ScAlAs2 in R-3m, S substituting for As, 25% S
functional: GGA-PBEsol
near-Fermi-level density of states (DOS, window half-width ≈ 0.4 eV): 0.375 states/eV per atom

W2MoSi6 in C2/m
functional: r2SCAN+SOC
near-Fermi-level density of states (DOS, window half-width ≈ 0.4 eV): 0.098 states/eV per atom

InGaAsBi in Pmm2, No. 25, neutral In-on-Bi antisite defect, 32-atom simulation cell, +2.4% equibiaxial strain parallel to (100), a {100} plane of the underlying tetragonal lattice
functional: GGA-PBE
near-Fermi-level density of states (DOS, window half-width ≈ 0.4 eV): 0.203 states/eV per atom

SnTiS2Te2 in P3m1, No. 156
functional: GGA-PBEsol
remark: doubtful
near-Fermi-level density of states (DOS, window half-width ≈ 0.4 eV): 0.416 states/eV per atom

Si3C in P-4m2, under +1.2% of biaxial strain in the (001) plane
functional: DFT-LDA
near-Fermi-level density of states (DOS, window half-width ≈ 0.4 eV): 0.125 states/eV per atom

hexagonal FeTe in P63/mmc, (11-20) surface, 6.0 Å film
functional: DFT-LDA
near-Fermi-level density of states (DOS, window half-width ≈ 0.4 eV): 1.214 states/eV per atom
near-EF spin polarization: -45.71 %
largest atomic spin magnetic moment: 1.621 Bohr magnetons

In3YN4 in Pm-3m, No. 221, neutral Y vacancy defect, 32-atom supercell
functional: LAK
near-Fermi-level density of states (DOS, window half-width ≈ 0.4 eV): 0.568 states/eV per atom

Ta2NbN3 in P-6, Zr substituting for Ta (3-fold site), 8.33% Zr
functional: rev-vdW-DF2
near-Fermi-level density of states (DOS, window half-width ≈ 0.4 eV): 0.101 states/eV per atom

MoTaN2 in P-3m1, No. 164, neutral Mo vacancy defect, 36-atom supercell
functional: GGA-PBE
near-Fermi-level density of states (DOS, window half-width ≈ 0.4 eV): 0.347 states/eV per atom

WNbSe4 in P-6m2, No. 187, Ga-on-W substitution, 1 of 4 replaced
functional: GFN1-xTB (tight binding)
remark: doubtful: it relaxed to a cell whose proportions differ from the given one's by over 8%
near-Fermi-level density of states (DOS, window half-width ≈ 0.4 eV): 0.762 states/eV per atom

Sn4RuMg in I4/mcm, No. 140
functional: rVV10
near-Fermi-level density of states (DOS, window half-width ≈ 0.4 eV): 0.239 states/eV per atom

bcc In
functional: vdW-DF-cx
remark: doubtful
near-Fermi-level density of states (DOS, window half-width ≈ 0.4 eV): 0.566 states/eV per atom

NbZrTi2Si8 in Cm, No. 8
functional: r²SCAN
near-Fermi-level density of states (DOS, window half-width ≈ 0.4 eV): 0.320 states/eV per atom
mixing enthalpy with respect to Amm2 TiNbSi4 and Amm2 TiZrSi4: 4.938 meV atom⁻¹

TaTi2HfSi8 in Pm, No. 6, neutral Si vacancy defect (site 4 of 8), 24-atom supercell
functional: GGA-PBEsol
near-Fermi-level density of states (DOS, window half-width ≈ 0.4 eV): 0.301 states/eV per atom

Cu2Na in Fd-3m, No. 227, neutral Na vacancy defect, 48-atom supercell
functional: GGA-PBEsol
near-Fermi-level density of states (DOS, window half-width ≈ 0.4 eV): 0.271 states/eV per atom

Rh2As in Fm-3m, No. 225
functional: r²SCAN
near-Fermi-level density of states (DOS, window half-width ≈ 0.4 eV): 0.361 states/eV per atom